## SrSnP (P4/nmm), (100) surface, ending in SrSnP over SrSnP
r²SCAN+rVV10 results
γ_surf: 0.87 J/m^2

## Ag2BeGeSe4 (I-4, tetragonal), selenium on the germanium site
r²SCAN with HSE06 band edges results
remark: further charges may be stable
FWHM at room temperature of the luminescence from hole capture by a centre of charge -1: 0.37 eV

## Sc3SbO7 (C2221), (011) surface, ending in 3 O over O, from the bulk band edges
HSE06 hybrid DFT results
ionization potential (IP): 7.88 eV

## MgZrN2 (I41/amd, tetragonal), nitrogen vacancy
r²SCAN with HSE06 band edges results
remark: further charges may be stable
number of singly occupied orbitals in the +3 charge state: 0.00
number of singly occupied orbitals in the +2 charge state: 1
number of singly occupied orbitals in the +1 charge state: 0.00